With HISS, we obtain for rhombohedral Cu2 Pd1 Ti2 Zn2(10-11) surface [R-3m] (thickness t = 3.6 Å) (remark: doubtful) an electron work function of 3.51 eV.
Calculations on the (100) surface of Pb5S3SeTe [Imm2] (8.5 Å film) with PBEsol yield an electron affinity of 3.74 eV.
With r2SCAN, we obtain for a sheet of PtSSe [C2/m] (2 layers) a valence band maximum below the vacuum level of 5.63 eV.
Calculations on WPd9Zn2 [P4/mmm] with r2SCAN yield a density of electronic states g(E) within roughly 0.4 eV on either side of the Fermi level of 0.635 states/eV per atom.